Computed values

[r²SCAN] V6Cr5Zn [Immm]: ΔH_f = 0.1 eV per atom
[GGA-PBEsol] BiTh [No. 166]: cell volume per atom = 30 Å³ per atom